- In-Ga-Zn oxide (amorphous, 5:1:3 metal atomic ratio), O atom (bonded to 2 In, 1 Ga and 1 Zn; 3.81 Å from the defect) at interstitial H (charge -1; as a hydroxyl; nearest metals Zn at 2.4 Å, In at 2.5 Å, In at 2.6 Å, In at 2.9 Å and In at 3.1 Å): DFT-r2SCAN (remark: such values missed their lab check; a learned potential made the glass; it may ionize in a larger cell; metals trap two of the electrons, and in HSE06 such forms are almost never as stable as charge +1; includes a lasting rearrangement of the glass) C_Q(¹⁷O) 0.66 MHz, electric field gradient asymmetry parameter 0.63
- wurtzite aluminum nitride (#186), H_{i}-O_{N} pair, charge 0: DFT-r2SCAN (remark: such values missed their lab check, which had only other elements) initial-state Al 2p core-level shift (CLS) in binding energy vs. pristine bulk, mean over 2 atoms 1.5 Å from the defect centre 0.46 eV, initial-state Al 2p core-level shift (CLS) in binding energy vs. pristine bulk, mean over 2 atoms 2.6 Å from the defect centre 0.47 eV, Al 2p binding energy shift from the defect-free crystal in the initial-state approximation, for one atom 2.7 Å from the defect centre (lower value of 2 site types at this distance) -0.04 eV, initial-state chemical shift of the aluminum 2p binding energy, referenced to the perfect lattice, for the atom with the higher value of 2 distinct kinds lying 2.7 Å from the centre of the defect 0.03 eV, initial-state Al 2p core-level shift (CLS) in binding energy vs. pristine bulk, mean over 2 atoms 3.6 Å from the defect centre -0.01 eV, Al 2p binding energy shift relative to defect-free bulk in the initial-state approximation (single atom 4.2 Å from the defect centre) -0.18 eV
- gas-phase dissociation Ta(NtBu)H3 → Ta(NtBu)H2 + H: ωB97M-V//ωB97X-D3(BJ) (remark: not checked against measurements) ΔE_diss(0 K) 3.41 eV
- the aqueous equilibrium [Pd(H2O)4]²⁺ + C6H5N3 ⇌ [Pd(C6H5N3)(H2O)3]²⁺ + H2O, ligand, in any protonation state: benzotriazole: r2SCAN-D4/SMD//B3LYP-D4 with no outer waters (remark: the same calculation in ωB97M-V/SMD missed its lab check; the method's mean absolute error on like measurements is 8.8 log units) log10 of the association constant at 25 °C 9.7
- clean Mo(110), C atom (bonded to H, 2 C and Co, and to Mo of the surface) of intact adsorbed CoCp2, coverage 0.89 per nm²: r2SCAN ΔSCF on r2SCAN+rVV10 geometries (remark: not checked against measurements; partly dissociated, with a bond stretched by over 18%) ΔBE(C 1s) vs. C bonded to 4 H in gas-phase CH4, after adding the work function Φ of the adsorbate-free surface -1.71 eV, initial-state (IS) shift of the C 1s core-electron binding energy from that of C attached to 4 H in gaseous CH4, corrected by adding the adsorbate-free surface's work function 2.73 eV, screening contribution to the C 1s binding energy shift with respect to C bound to 4 H in gaseous CH4, with the work function of the adsorbate-free surface added -4.44 eV
- InGaZnO4 in the amorphous state, O atom (bonded to 3 In and 1 Zn at 1.99 to 2.38 Å), defect-free, quenched sample 6: r2SCAN with semicore states (remark: such values missed their lab check; a learned potential made the glass) C_Q(¹⁷O) -2.97 MHz
- alpha-quartz silicon dioxide, H_{i}-C_{Si} pair, charge +1, atom: O with 1 H at 0.97 Å and 1 Si at 1.63 Å, 1.0 Å from the defect: r2SCAN ΔSCF (remark: such values missed their lab check) O 1s core-level shift relative to the perfect crystal 1.01 eV, O 1s initial-state CLS vs. defect-free bulk 0.78 eV, final-state contribution to the O 1s core-level shift relative to the perfect crystal 0.23 eV
- bare W(110), C atom (in C2H5O; bonded to 3 H and C) of reacted Si(OEt)4 (split into C6H15O3Si (on W) and C2H5O (on W)), coverage 0.88 per nm²: r2SCAN ΔSCF on r2SCAN+rVV10 geometries (remark: not checked against measurements; other products may be lower) core-level C 1s binding-energy shift (relative to C bonded to 3 H and C in gaseous Si(OEt)4, after adding the adsorbate-free surface's work function) -0.56 eV, initial-state part of the C 1s shift (relative to C bonded to 3 H and C in gaseous Si(OEt)4, after adding the adsorbate-free surface's work function) 1.33 eV, final-state (screening) part of the C 1s shift (relative to C bonded to 3 H and C in gaseous Si(OEt)4, after adding the adsorbate-free surface's work function) -1.89 eV
- cassiterite (stannic oxide), point defect Mg_{Sn}, in its lowest form at each charge: DFT-HSE06 (remark: not checked against measurements) relaxation volume in charge state 0 2.5 Å3
- 3-layer stack of GaSe in AbbA BccB CbbC stacking, sites lettered from the bottom, anions in capitals: optB86b-vdW (remark: not checked against measurements) electrostatic potential offset of layer 2 relative to layer 1 (averaged over each layer's atoms, layers labelled from the bottom) -14.8 mV, electrostatic potential offset of layer 3 relative to layer 2 (averaged over each layer's atoms, layers labelled from the bottom) -9.7 mV
- zinc-blende Si0.5Ge0.5, point defect C_{i}, an ordered alloy, charge +1, spin 1/2, about C2v symmetry, nucleus: Si with 1 C at 1.84 Å and 3 Ge at 2.38 to 2.52 Å, 1.84 Å from the atom with the most spin, mean of 2 alike: PBEsol on HSE06 geometries (remark: sensitive to the k-mesh; rough, as it's sensitive to the k-mesh; the isotropic part lacks core polarization) ²⁹Si isotropic hyperfine coupling constant 8.52 MHz, ²⁹Si anisotropic HFCC A_aniso (A∥ = A_iso + 2A_aniso) 0.40 MHz
- gaseous Zn(OH)2, name: dihydroxozinc: B2GP-PLYP-D3(BJ)//ωB97X-D3(BJ) (remark: not checked against measurements) vertical ionization energy 11.27 eV, adiabatic ionization potential 10.94 eV, electron affinity E(optimized neutral) − E(optimized anion) 0.20 eV, vertical photodetachment energy of the anion 1.36 eV
- short-circuited TaN(001)/HfO2(001)/TaN(001) heterostructure with HfO2 in the polar orthorhombic phase (Pca2_1), 8 cation planes thick, rock-salt TaN strained to fit the film, abrupt single-domain model, polarization counted from cubic fluorite: r2SCAN+rVV10 (remark: this method missed its lab check; the electrode is strained by up to 6.4%; an electrode reconstructed; includes any change in the interface's bonding) change in the interfacial barrier E_C − E_F on ferroelectric switching (P away from minus toward the electrode) 0.74 eV, change in electron Schottky barrier height on polarization reversal, scaled to a thick film (P away from minus toward the electrode) 0.88 eV, effective screening length of the electrodes 0.071 Å
- Ca-Ti codoped zincblende GaN with 25% and 25% of the cations replaced, respectively, stress-free, one quasi-random Ga24Ca12Ti12N48 cell: r2SCAN+rVV10 (remark: not checked against measurements) unit-cell parameter a 4.697 Å
- gas-phase reaction Mo(NtBu)2(NEtMe)2 → Mo(NtBu)2(NEtMe) + NEtMe: ωB97M-V//PBE0-D3(BJ) (remark: not checked against measurements) reaction enthalpy for bond cleavage at 298 K 301.1 kJ/mol, free energy change ΔG for the reaction at 298 K, 1 bar 237 kJ/mol, free energy change ΔG for the reaction at 500 K, 1 bar 192 kJ/mol, free energy change ΔG for the reaction at 700 K, 1 bar 147 kJ/mol
- amorphous Al2O3 with 7.2 OH groups/nm², surface Al atom (bonded to 5 O, and to O of the adsorbate; 2.0 Å below the adsorbate-free surface's top heavy atom) beside intact adsorbed butanal, coverage 0.90 per nm²: r2SCAN on r2SCAN+rVV10 geometries (remark: one small patch, and a learned potential made the glass; the surface is metastable, as it has a lower form) Bader charge on Al in the ground state 2.52 e, net Bader charge of the core-ionized aluminum atom, core-hole charge included 2.98 e
- interstitial C at the interfaces of SiO2 with both polar surfaces of 4H-SiC, 6.1 Å into the 4H-SiC from interface 2, the C face, (000-1), of 4H-SiC against SiO2, bonded to 1 C + 2 Si at charge +2, bonded to 4 Si at charge -2: HISS (remark: one site in one model; a lower state of another sort isn't counted; the defect moves or rebonds away from this site; the same calculation in HSE06 missed its lab check) effective correlation energy U_eff at charge state 0 1.37 eV, effective correlation energy U_eff at charge state -1 0.09 eV
- reaction Ti(N(CH3)2)(NH2)* → Ti(HN(CH3)2)(NH)* on N/Ti-terminated TiN(100): rev-vdW-DF2 (remark: this method puts whole depositions too far uphill) reaction energy with each species adsorbed separately 1.19 eV
- a 5-atom Co cluster on θ-TaN(0001), with a full layer of NH in the places of the next N, lowest form found, unreacted with the surface: DFT-PBEsol (remark: the same calculation in r2SCAN+rVV10 missed its lab check; rests on an intact structure that is metastable against reacting with the surface; an idealized termination) average adatom–adatom binding energy per atom of the cluster, isolated-adatom reference (positive = attractive) 0.20 eV, E_detach (one atom to an isolated adatom) -0.32 eV, formation energy per metal atom (reference: bulk metal) 2.01 eV, E_b = (E_slab + n E_atom − E_cluster/slab)/n 3.81 eV, E_frag (3 + 2 atoms, fragments adsorbed) -0.12 eV
- CH3CH2C(a) → CH3CHC(a) + H(a) on the Ru(10-15) facet: optB88-vdW//rev-vdW-DF2 (remark: the same calculation in rev-vdW-DF2 missed its lab check) energy barrier for the surface reaction from the adsorbed initial state 0.40 eV
- a-SiBCN (8 at.% H, Si28B24N54C8H10 supercell), reaction B-C + HF → B-F + H-C of one molecule with one B-C bond, at one 1.64 Å bond picked for a low product, with the attacked B bonded to 1 N and 2 C, and the leaving C to 2 B and 2 Si at angles of 91°, 117° and 121° to the bond: PBE0-D3(BJ) on r2SCAN+rVV10 geometries (remark: the same calculation in r2SCAN+rVV10 missed its lab check on reaction energies; the glass is a bond-switching model; this glass's gap and easiest reactions may be those of defects; the molecule splits at another bond first) ΔE_r with respect to the isolated gas molecule and the empty glass host (exothermic if < 0) -2.26 eV
- CoSi2, (331) surface, fluorite structure, unreconstructed, terrace ending in a whole Si-Co-Si layer, vicinal to (111), second lowest-energy edge termination in PBEsol at midway chemical potentials, whose least coordinated atom is Si with 4 neighbours, with 1 more Si atom per period than the crystal and its terraces would have: LDA on rescaled PBEsol geometries (remark: not checked against measurements) surface energy γ (chemical potentials midway between the pure elements' limits) 2.40 J/m²
- MoO2Cl2 adsorbate on a clean TiSi2(001) substrate (C54 phase), coverage 0.64 per nm², reacted: split into MoO2Cl (on Si and Ti) and Cl (on Ti), 1 Mo-Cl bond opened: r2SCAN+rVV10 (remark: not checked against measurements; the thin slab distorts; the surface is metastable, as it has a lower form; other products may be lower) reactive chemisorption energy, gas-phase reference (negative = exothermic) -5.64 eV
- F-adsorbed RuSi(110) surface in the CsCl structure, 1 F atom per cell, 96 Å² surface cell: DFT-r2SCAN mean Si-F nearest-neighbour distance for bonds between added atoms and the substrate 1.62 Å
- amorphous In-Ga-Zn oxide (In:Ga:Zn = 2:1:2), In atom (bonded to 5 O; to 6 O without the defect; 2.60 Å from the defect) at an O vacancy holding two H (charge 0; as two H on metals; the missing O was bonded to 2 In, 1 Ga and 1 Zn; nearest metals Zn at 1.9 Å, In at 2.2 Å, Ga at 2.3 Å, In at 2.6 Å and Zn at 3.1 Å): DFT-r2SCAN (remark: not checked against measurements; a learned potential made the glass; includes a lasting rearrangement of the glass; with the core hole its sign may differ) initial-state contribution to the In 1s binding energy shift from the average over In atoms in the defect-free film 0.03 eV, initial-state In 1s core-level binding energy shift relative to the same atom in the defect-free structure 0.31 eV
- amorphous In-Ga-Zn oxide (In:Ga:Zn = 3:2:1), O atom (bonded to 1 In, 2 Ga and 1 Zn; 3.74 Å from the defect) at an O vacancy holding two H (charge +2; as one H on metal and a hydroxyl; the missing O was bonded to 2 In and 1 Zn; nearest metals In at 1.9 Å, Zn at 2.3 Å, In at 2.6 Å, Ga at 2.9 Å and Ga at 3.3 Å): DFT-r2SCAN (remark: not checked against measurements; a learned potential made the glass; without the cell's charged background, about 0.2 eV higher per unit of positive charge; with the core hole its sign may differ) initial-state contribution to the O 1s binding energy shift from the average over O atoms in the defect-free film 0.64 eV, initial-state O 1s core-level binding energy shift relative to the same atom in the defect-free structure 0.11 eV
- gas-phase reaction Si(SiMe3)Cl3 → SiCl3 + SiMe3: a collision-limit estimate on CCSD(T)//PBE0-D3(BJ) (remark: not checked against measurements) log₁₀ of the upper-bound high-pressure-limit rate coefficient in s⁻¹ at 200 °C -18.8, log₁₀ of the upper-bound high-pressure-limit rate coefficient in s⁻¹ at 300 °C -12.1, log₁₀ of the upper-bound high-pressure-limit rate coefficient in s⁻¹ at 400 °C -7.4
- atomic F adsorbed on Si-terminated ZrSi2(021) (axes c < a < b): detailed balance with unit sticking on r2SCAN+rVV10//rev-vdW-DF2 (remark: the same calculation in rev-vdW-DF2 missed its lab check on binding energies) log10(k_d/s⁻¹) for desorption at 200 °C -41.1, log10(k_d/s⁻¹) for desorption at 300 °C -31.4, log10(k_d/s⁻¹) for desorption at 400 °C -24.6
- Ge–H bond scission by HF2⁻(aq) in the SiGe model cluster Ge(SiH3)2F–H, 3 further explicit waters, etchant at 1 mol/L, direct path with no adduct: ωB97M-V/C-PCM//B3LYP-D4 (remark: this method missed its lab check; ωB97M-V's barriers for Ge and SiGe are far above those from measured etch rates) ΔG‡ at 25 °C (maximum rise in G from the reactants or any prior minimum) 123.1 kJ/mol, decadic logarithm of the Eyring–Polanyi rate per bond in s⁻¹ at 25 °C with etchant at 1 mol dm⁻³ -8.8
- tetragonal P42/nmc ZrO2 with Mg substituting 3.12% of the cation sites and charge-compensating vacancies on 1.56% of the O sites, clamped to the polar phase's (111) plane at -2% biaxial strain, in its own lowest orientation, one quasi-random Zr31MgO63 cell: r2SCAN+rVV10 ECN of Mg 5.4, average length of bonds to Mg 2.106 Å, ECN of Zr 6.7, average length of bonds to Zr 2.148 Å, ECN of O 3.4, average length of bonds to O 2.147 Å
- atomic O adsorbed on bare anatase TiO2(101), coverage 0.86 per nm²: HSE06-D3//r2SCAN+rVV10 (remark: not checked against measurements) binding energy to the surface (negative if bound) -1.84 eV, adsorption energy E_ads, with ½ E(O2) as the adsorbate reference 0.87 eV
- Cl2 adsorbed on bare monoclinic ZrO2(-111), coverage 0.75 per nm², reacted: split into Cl (on O) and Cl (on Zr), 1 Cl-Cl bond opened: rev-vdW-DF2//r2SCAN+rVV10 (remark: not checked against measurements; other products may be lower) reactive chemisorption energy, gas-phase reference (negative = exothermic) -1.22 eV